{"compound": "Cd2HfZrO6", "space_group": "P4/mmm, tetragonal", "method": "r²SCAN+rVV10", "theoretical band gap [eV]": 0.0}
{"compound": "L12 ScGa3", "method": "r²SCAN+rVV10", "second-order elastic constant C44 [GPa]": 42.02, "isotropic Poisson ratio (VRH)": 0.274, "vL (polycrystal) [km/s]": 4.827, "polycrystalline transverse sound velocity [km/s]": 2.692, "ΘD (elastic) [K]": 349.1}
{"compound": "Rb4TiPtBr12", "space_group": "P-3m1, trigonal", "system": "+1.6% isotropic strain within the (0001) plane", "method": "CHGNet 0.3.0+D3(BJ) (machine-learned potential)", "elastic strain energy [meV atom⁻¹]": 1.412, "average of the two in-plane principal stresses (tension taken as positive) [GPa]": 0.441}
{"compound": "VNbC2", "space_group": "P-6m2, hexagonal", "method": "SevenNet-l3i5 (machine-learned potential)", "isotropic shear modulus μ (Hill approximation) [GPa]": 68.03, "polycrystalline Young's modulus (Hill) [GPa]": 186.8, "second-order elastic constant C11 [GPa]": 367.1, "second-order elastic constant C12 [GPa]": 329.4, "second-order elastic constant C13 [GPa]": 37.63, "second-order elastic constant C33 [GPa]": 657.2}
{"compound": "CaPd2Si2", "space_group": "I4/mmm", "method": "PBE", "V/N [Å³ per atom]": 18}
{"compound": "NaBaTiBiO6", "space_group": "F-43m, cubic", "system": "-1% axial strain in the [001] direction", "method": "PBEsol", "V/N [Å³ per atom]": 13}
{"compound": "YScIn2N4", "space_group": "Cm", "system": "-1% biaxial strain in the (100) plane", "method": "r2SCAN", "theoretical direct band gap [eV]": 1.792}
{"compound": "Cd3SeTe2", "space_group": "P3m1, trigonal", "system": "-1.2% axial strain in the [0001] direction", "method": "HSE06@PBE", "theoretical band gap [eV]": 1.1}